Within r2SCAN+rVV10, the barium tin antimonide Ba₃Sn₂Sb₄ (C2/m) is found to have a states at the Fermi level of 0.21 per eV per atom.
TlCuMnTe₂Se (P2₁/m) was studied in r2SCAN+rVV10, where its states at the Fermi level equals 0.37 per eV per atom.